First-principles data

Formula & Symmetry & Case & Functional & Result \\
\hline
MnIr$_5$Al$_4$ & P4/mmm & - & PBEsol+DMFT & largest lasting moment of a d shell in the paramagnet 3.802 μB; largest instantaneous moment of a d shell 3.924 μB \\
MnV$_2$B$_4$ & Immm & - & PBEsol+DMFT & largest lasting moment of a d shell in the paramagnet 1.278 μB; largest instantaneous moment of a d shell 2.211 μB \\
CrMoB$_4$ & P6/mmm & - & PBEsol+DMFT & largest lasting moment of a d shell in the paramagnet 1.117 μB; largest instantaneous moment of a d shell 2.143 μB; mass enhancement of the quasiparticles 2.307 \\
AlB2-type CrB$_2$ & - & - & PBEsol+DMFT & largest lasting moment of a d shell in the paramagnet 0.823 μB; largest instantaneous moment of a d shell 2.037 μB; mass enhancement of the quasiparticles 2.011 \\
Ti2Co3Ni2Al3 & P4mm & - & PBEsol+DMFT & largest lasting moment of a d shell in the paramagnet 0.315 μB; largest instantaneous moment of a d shell 1.629 μB; mass enhancement of the quasiparticles 1.375 \\
hexagonal FeGe & P6/mmm & uniaxially strained by +3% along [0001] & PBEsol+DMFT & largest lasting moment of a d shell in the paramagnet 1.280 μB; largest instantaneous moment of a d shell 2.062 μB; mass enhancement of the quasiparticles 3.147 \\
CaFeNiSi$_2$ & I$\bar{4}$m2 & -2% isotropic strain within the (001) plane & PBEsol+DMFT & largest lasting moment of a d shell in the paramagnet 0.234 μB; largest instantaneous moment of a d shell 1.687 μB; mass enhancement of the quasiparticles 1.252 \\
Cr3Ge & Fm-3m & +1% biaxial strain in the (111) plane & PBEsol+DMFT & largest lasting moment of a d shell in the paramagnet 0.669 μB; largest instantaneous moment of a d shell 2.131 μB; mass enhancement of the quasiparticles 1.645 \\